{"formula": "Nb-Ru-Cu compound NbRuCu", "sg": "I4mm, No. 107", "case": "(110) face, 9.1 Å slab", "xc": "r²SCAN+D3(BJ)-ATM", "computed bandgap [eV]": 0.00}
{"formula": "manganese chromium oxide (MnCr₂O₈)", "sg": "P-3, No. 147", "xc": "HSE06 hybrid DFT", "electron band mass [m_e]": 3.25}
{"formula": "cobalt nickel boride (CoNi₂B)", "sg": "Cmcm, No. 63", "case": "(110) face, 7.8 Å slab", "xc": "r2SCAN meta-GGA", "remark": "doubtful", "electron work function [eV]": 4.74}
{"formula": "Cd3ZnS2Te2", "sg": "Pm", "xc": "optB88-vdW", "computed largest gap near EF [eV]": 0.553, "computed gap between the highest occupied and lowest unoccupied levels [eV]": 0.553}
{"formula": "Mn₂IrRh₂PtAlGa", "sg": "I2₁2₁2₁, No. 24", "xc": "DFT-LDA", "remark": "doubtful: it includes the strain energy of another functional's geometry", "formation energy [eV per atom]": -0.43}
{"formula": "lanthanum silver aluminum germanide (La₃AgAl₃Ge₂)", "sg": "P-62m, No. 189", "case": "(10-10) face, 12.6 Å slab", "xc": "DFT-LDA", "density of states N(E) averaged over approximately EF ± 0.2 eV [states/eV per atom]": 0.451}
{"formula": "barium gold phosphide (Ba₂AuP)", "sg": "R-3m, No. 166", "xc": "DFT (PBEsol)", "remark": "doubtful", "harmonic mean of the directional hole effective masses [m_e]": 1.846}
{"formula": "Mg2FeGa3", "sg": "P63/mmc", "xc": "DFT (PBEsol)", "S-wave velocity of the polycrystalline material [km s⁻¹]": 2.835, "Debye temperature ΘD from the average sound velocity [K]": 374.9}
{"formula": "In₃PSb₂", "sg": "P-3m1, No. 164", "xc": "PET-MAD-S 1.6 (machine-learned potential)", "Hill shear modulus [GPa]": 23.16, "Young's modulus (Voigt–Reuss–Hill average) [GPa]": 61.25, "elastic constant C11 [GPa]": 84.65, "elastic constant C12 [GPa]": 39.75, "elastic constant C13 [GPa]": 47.24, "elastic constant C33 [GPa]": 79.87}
{"formula": "InAl4As3Sb2", "sg": "Cm", "case": "(010) surface, 8.4 Å film", "xc": "DFT (PBEsol)", "ionization potential [eV]": 5.14}
{"formula": "AgAl5", "sg": "P4/mmm", "case": "neutral H interstitial, 24-atom cell, Al-rich", "xc": "DFT (PBEsol)", "formation energy E_f [eV]": 0.55}
{"formula": "Fe-langasite Sr₃Fe₃Si₂NbO₁₄", "xc": "GW (G₀W₀@r²SCAN)", "remark": "not the ground state", "computed largest gap near EF [eV]": 4.218, "computed gap between the highest occupied and lowest unoccupied levels [eV]": 4.218}
{"formula": "BaCu2O2", "sg": "I41/amd", "case": "S substituting for O, 1 in 12", "xc": "HSE06 hybrid DFT", "computed largest gap near EF [eV]": 2.675, "computed gap between the highest occupied and lowest unoccupied levels [eV]": 2.675}
{"formula": "LiSnBr3", "sg": "Cmc21", "xc": "HSE06 hybrid DFT", "computed direct band gap [eV]": 3.661}
{"formula": "Sb₂AsTe₂", "sg": "C2/m, No. 12", "xc": "DFT-LDA", "density of states N(E) averaged over approximately EF ± 0.4 eV [states/eV per atom]": 0.258}
{"formula": "Li2O", "sg": "Fm-3m", "case": "(311) surface, 5.5 Å film", "xc": "HISS", "ionization potential [eV]": 5.05}